Calculated properties

GaAl3N4 [P-43m], +2% biaxial strain in the (001) plane, other dimensions held
functional: WC
energy relative to the unstrained cell: 10.89 meV/atom
mean in-plane stress, positive in tension: 8.077 GPa

half-Heusler titanium cobalt antimonide, -2% isotropic strain within the (111) plane
functional: PBE
energy relative to the unstrained cell: 10.67 meV/atom
mean in-plane stress, positive in tension: -5.039 GPa

CuGaPCl [I2₁2₁2₁], +1% isotropic strain within the (100) plane
functional: PET-OMAD-S+D3(BJ) (machine-learned potential)
energy relative to the unstrained cell: 0.827 meV/atom
mean in-plane stress, positive in tension: 0.645 GPa

4H-ZnSe [P63mc], +3.6% biaxial strain in the (0001) plane, other dimensions held
functional: SevenNet-0 (machine-learned potential)
energy relative to the unstrained cell: 23.73 meV/atom
mean in-plane stress, positive in tension: 4.103 GPa

NaBa₄Bi₃O [I4/mcm], +2% [001] uniaxial strain
functional: MACE-MPA-0 (machine-learned potential)
energy relative to the unstrained cell: 1.671 meV/atom
uniaxial stress, positive in tension: 0.756 GPa

CaLa2HfZn4 [R-3m], -1% uniaxial strain along [0001]
functional: MACE-MPA-0 (machine-learned potential)
energy relative to the unstrained cell: 0.589 meV/atom
uniaxial stress, positive in tension: -0.813 GPa

CsCl-type lithium auride [Pm3̄m], +1% isotropic strain within the (111) plane
functional: MACE-MPA-0 (machine-learned potential)
energy relative to the unstrained cell: 1.164 meV/atom
mean in-plane stress, positive in tension: 1.188 GPa

Ga3AlN4 [P-43m], -0.5% uniaxial strain along [111]
functional: rSCAN
energy relative to the unstrained cell: 0.344 meV/atom
uniaxial stress, positive in tension: -1.991 GPa

YSc₅N₆ [Pmmm], +0.8% isotropic strain within the (001) plane
functional: PET-MAD-S 1.6 (machine-learned potential)
energy relative to the unstrained cell: 2.032 meV/atom
mean in-plane stress, positive in tension: 3.381 GPa

Hf₅CN₄ [R3̄m], (0001) biaxial strain, ε∥ = +3%, ε⊥ = 0
functional: PET-OMAD-S (machine-learned potential)
energy relative to the unstrained cell: 36.19 meV/atom
mean in-plane stress, positive in tension: 15.70 GPa

Si₇Ge [P4̄3m], +1.2% isotropic strain within the (001) plane
functional: Tersoff (force field)
energy relative to the unstrained cell: 2.518 meV/atom
mean in-plane stress, positive in tension: 1.655 GPa

CoNi₃Si₈ [C2/m], +0.75% isotropic strain within the (010) plane
functional: GFN1-xTB (tight binding)
energy relative to the unstrained cell: 0.671 meV/atom
mean in-plane stress, positive in tension: 0.886 GPa